{"compound": "amorphous SiO2 surface with an OH density of 4.1 nm⁻²", "system": "MoO2Cl2 adsorbed on a full inhibitor layer of tris(dimethylamino)(methyl)silane (bound by SiMe(NMe2)3 + H* → SiC5H15N2* + C2H7N; 1.4 per nm²), A = 1.45 nm² per cell", "method": "HSE06-D3(BJ)//r2SCAN+rVV10", "remark": "not checked against measurements; one patch of a glass that a learned potential made; the slab has a lower form", "adsorption energy for molecular (undissociated) adsorption, negative if favorable [eV]": -0.71}